Calculated properties

Ag1 Nd3 Se7 Si1 (space group P63) by r²SCAN+rVV10 -> constant-volume specific heat capacity at 298 K 0.252 J/(g K)